Simulation summary

Compound & Case & Theory & Remark & Quadrupole coupling C_Q of ⁶⁷Zn [MHz] \\
\hline
a-Ga-Zn-O (cation ratio Ga:Zn = 1:2) & Zn atom (bonded to 4 O; 3.61 Å from the defect) (the higher in coupling of 2 such) at an O vacancy holding two H (charge 0; as two H on metals; the missing O was bonded to 2 Ga and 1 Zn; nearest metals Zn at 1.7 Å, Ga at 2.3 Å, Ga at 2.3 Å, Zn at 3.4 Å and Ga at 3.4 Å) & HSE06 on r²SCAN geometries & such values missed their lab check; a learned potential made the glass & 27.2 \\
a-Ga-Zn-O (cation ratio Ga:Zn = 1:5) & Zn atom (bonded to 4 O; 3.90 Å from the defect) at an O vacancy (charge 0; the missing O was bonded to 1 Ga and 2 Zn; nearest metals Zn at 1.6 Å, Zn at 1.6 Å, Ga at 1.6 Å, Zn at 3.2 Å and Zn at 3.4 Å) & LAK on r²SCAN geometries & such values missed their lab check; a learned potential made the glass & 27.5 \\
amorphous In-Zn oxide (In:Zn = 1:5) & Zn atom (bonded to 4 O at 1.93 to 2.06 Å), defect-free, quenched sample 5 & r²SCAN with semicore states & such values missed their lab check; a learned potential made the glass & -19.4 \\
amorphous Ga-Zn oxide (Ga:Zn = 1:1) & Zn atom (bonded to 4 O; 2.99 Å from the defect) at an O vacancy (charge 0; the missing O was bonded to 2 Ga and 1 Zn; nearest metals Zn at 1.5 Å, Ga at 1.6 Å, Ga at 2.5 Å, Zn at 3.0 Å and Ga at 3.3 Å) & LAK on r²SCAN geometries & such values missed their lab check; a learned potential made the glass & 39.6 \\